Calculated properties

Q: What does r2SCAN give for BaLaBS4 in P21/m?
A: The rms displacement along one axis at 0 K (Ba) is 0.042 Å, the rms displacement along one axis at 0 K (La) is 0.039 Å, the rms displacement along one axis at 0 K (B) is 0.061 Å and the rms displacement along one axis at 0 K (S) is 0.054 Å.

Q: What does HSE06 give for AgV(SO4)2 in R-3, rhombohedral?
A: The electronic permittivity is 3.14, the refractive index is 1.77, the birefringence is 0.027, the reflectance below the gap is 0.078 and the electronic polarisability is 14.1 Å³ per formula unit.

Q: What does r2SCAN with spin–orbit coupling give for cubic dicalcium stannide (remark: The undoped crystal's own electrons and holes change the coefficient by 10 μV/K or more up to 10¹⁸ per cm³ at 600 K and up to 10²⁰ at 900 K, and the second set's often at heavier doping and lower temperature too. Those values, of which some even have their sign reversed, hang on the gap, and on giving electrons and holes the same relaxation time. r2SCAN usually makes a gap too narrow. HSE06 gives these bands a gap of 0.93 eV)?
A: The undoped carriers of each sign (600 K) is 1.5e+17 per cm³ and the undoped carriers of each sign (900 K) is 4e+18 per cm³.

Q: What does r2SCAN give for Na2ZnSiO4 (sodium zinc orthosilicate) in Pc, monoclinic?
A: The vibrational free energy (50 K) is 72 meV/atom, the vibrational free energy (100 K) is 70 meV/atom, the vibrational free energy (200 K) is 61 meV/atom, the vibrational free energy (298 K) is 44 meV/atom, the vibrational free energy (600 K) is -43 meV/atom and the vibrational free energy (1000 K) is -212 meV/atom.

Q: What does r2SCAN give for WN2 in P6422?
A: The nearest neighbours (W–N) is 1.84 Å.

Q: What does r2SCAN give for FeSeS in Pmn2_1, orthorhombic (at 600 kelvin)?
A: The lattice thermal conductivity (a) is 15 W/(m K), the lattice thermal conductivity (b) is 11 W/(m K) and the lattice thermal conductivity (c) is 11 W/(m K).

Q: What does r2SCAN with spin–orbit coupling give for p-type carriers in HgC12N6H8Br2 in P-1, triclinic (remark: The undoped crystal's own electrons and holes change the coefficient by 10 μV/K or more up to 10¹⁸ per cm³ at 900 K, and the second set's often at heavier doping and lower temperature too. Those values hang on the gap, and on giving electrons and holes the same relaxation time. r2SCAN usually makes a gap too narrow. HSE06 gives these bands a gap of 2.51 eV)?
A: The Seebeck coefficient at 300 K (doping 1e+18 per cm³) is 650 μV/K, the Seebeck coefficient at 300 K (doping 1e+19 per cm³) is 452 μV/K, the Seebeck coefficient at 300 K (doping 1e+20 per cm³) is 256 μV/K and the Seebeck coefficient at 300 K (doping 1e+21 per cm³) is 82 μV/K.

Task: estimate the r2SCAN and HSE06 result for Gd3SbO7 in Cmcm, orthorhombic.
Answer: highest polar longitudinal frequency 741 cm-1